First-principles data

## amorphous indium-gallium oxide (1:5 In:Ga), In atom (with a share of the trapped electrons; neighbours O at 2.11, 2.15, 2.17 and 2.32 Å; nearest metal Ga at 2.62 Å; 2.23 Å from the defect) at an O vacancy (charge 0; the missing O was bonded to 2 In and 2 Ga; nearest metals Ga at 1.0 Å, Ga at 2.2 Å, In at 2.2 Å, In at 2.8 Å and Ga at 3.2 Å)
DFT-r2SCAN results
remark: such values missed their lab check, which had only other elements; a learned potential made the glass
¹¹⁵In nuclear quadrupole coupling constant (C_Q): -250 MHz
asymmetry parameter η of the electric field gradient tensor: 0.79